Simulation summary

crystal, symmetry, case, method, remark, γ_surf [J/m2]
Ag13Ga5 intermetallic, Pm, (102) slab, r2SCAN, -, 0.93
SrZnBi2, I4/mmm, (105) surface, r2SCAN+rVV10, -, 0.60
Cu9Au5, R-3m, (01-15) surface, r2SCAN, perhaps lowered by a distortion, 1.12
Mn5SiB2, I4/mcm, (110) surface, r2SCAN, -, 2.42
PtICl, P-1, (1-10) slab, r2SCAN+rVV10, -, 0.15
ZrBeB, P-6m2, (0001) surface, r2SCAN, -, 2.85
TlSc3N2, P63/mmc, (10-10) surface, r2SCAN+rVV10, -, 1.56
Rb4OI2, I4/mmm, (100) slab, r2SCAN, -, 0.18